Simulation summary

1. Li2CrN2 in P21/c: DFT-r2SCAN density ρ 3.04 g cm⁻³, atomization energy per atom 3.95 eV per atom
2. LuMg2In in P4/mmm, no spin: DFT-r2SCAN formation enthalpy -0.29 eV per atom
3. CdFeF6 in C2, No. 5, element: Li: r²SCAN+U mean binding energy of lithium in the interstices 6.60 eV per atom, mean lithium intercalation potential 6.60 V, volume expansion upon Li insertion 2.1 %, energy above competing phases after full Li insertion -7 meV atom⁻¹, average voltage V_ave on Li uptake 6.60 V
4. TlMo6S8 in R-3, No. 148: DFT-r2SCAN (remark: the magnetic order is undecided) magnetic moment 0.08 Bohr magnetons per atom
5. K2Ag4S3 in C2/m: DFT-r2SCAN magnetic moment 0.00 Bohr magnetons per atom
6. Li4Mg12ZrAl12 in I-43m: DFT-r2SCAN formation enthalpy -0.11 eV per atom
7. FeRh2O6 in P4_2/mnm, No. 136: DFT-r2SCAN density ρ 6.72 g cm⁻³, atomization energy per atom 4.70 eV per atom, density of states at the Fermi level 0.296 per eV per atom
8. TiO2 in P-3m1, No. 164: r²SCAN+rVV10 formation enthalpy -3.20 eV per atom [observed: TiO2 (tetragonal (γ)): formation enthalpy -944 kJ/mol (298 K)]
9. Co4Pt3Sn in P-4m2: DFT-r2SCAN formation enthalpy -0.14 eV per atom
10. La2Os2I in P6_3/mmc, No. 194: r²SCAN+rVV10 density ρ 9.10 g cm⁻³, energy relative to the most stable decomposition products -40 meV atom⁻¹, atomization energy per atom 6.08 eV per atom, density of states at the Fermi level 1.16 per eV per atom
11. Tl5Cd2F13 in I4/mmm, No. 139: PET-MAD, harmonic (on a structure that the potential relaxed and DFT didn't) frequency of the softest zone-centre optic mode with a machine-learning interatomic potential (negative when imaginary) -23 cm^-1, ML-potential frequency of the top Gamma-point phonon excluding the LO shift 535 cm^-1, phonon ω_min over cell-doubling q (ML potential, < 0 if imaginary) -42 cm^-1, most negative phonon frequency (MLIP, 0 if no imaginary modes) -42 cm^-1, highest phonon wavenumber calculated with a machine-learning force field 535 cm^-1
12. Ca2PoCl2 in R-3m: rev-vdW-DF2 density ρ 3.95 g cm⁻³, energy relative to the most stable decomposition products 56 meV atom⁻¹
13. MnVO3 in R3c, No. 161: DFT-PBE magnetic moment 0.00 Bohr magnetons per atom
14. HgAl2S4 in I-4, No. 82: DFT-PBE density ρ 3.88 g cm⁻³, energy relative to the most stable decomposition products -26 meV atom⁻¹, atomization energy per atom 3.59 eV per atom [observed: density 4.11 g/cm³ (tetragonal, chalcopyrite type, X-ray density)]
15. Na6MgS4 in P6_3mc, No. 186: DFT-r2SCAN formation enthalpy -1.36 eV per atom
16. Ca3Ni2Cu2Si4 in Immm, No. 71: DFT-r2SCAN formation enthalpy -0.54 eV per atom